First-principles data

Calculations on solid Sn(C8H15N2)2 (C8H15N2 has SMILES CC(C)(C)N=C1CCC[N-]1) (molecular crystal, space group P21/c, 4 formula units per primitive cell) with rev-vdW-DF2 yield a mean bond length ⟨d(Sn–N)⟩ of 2.317 Å, a min. intermol. C-H dist. of 2.64 Å, a shortest nonbonded H...H distance between molecules of 2.13 Å, a min. intermol. N-H dist. of 2.80 Å and a min. intermol. Sn-C dist. of 3.91 Å.